[r2SCAN] Mg2Ag3Au3 (Immm): Ag 4d projected DOS at the Fermi level (states/eV per Ag atom) = 0.032, Au 5d projected DOS at the Fermi level (states/eV per Au atom) = 0.058
[r2SCAN+rVV10] Rb2TlLaCl6 (P21/c): average net Bader charge per Rb atom = 0.87 e, average net Bader charge per Tl atom = 0.75 e, average net Bader charge per La atom = 2.11 e, average net Bader charge per Cl atom = -0.77 e
[r2SCAN] CaPaF6 (Fm-3m): spacing of the two lowest conduction bands in the spin channel of the CBM = 0.00 eV, energy separation to the opposite-spin conduction band minimum = 0.03 eV, hole density-of-states effective mass = 32 m_e, N_V (300 K) = 4.5e+21 cm^-3
[r2SCAN+U] Ni5O6 (C2/m): elastic tensor component C44 = 84.0 GPa, elastic tensor component C55 = 99.7 GPa, elastic tensor component C66 = 80.6 GPa, elastic tensor component C15 = -0.7 GPa, elastic tensor component C25 = 22.2 GPa, elastic tensor component C35 = 13.5 GPa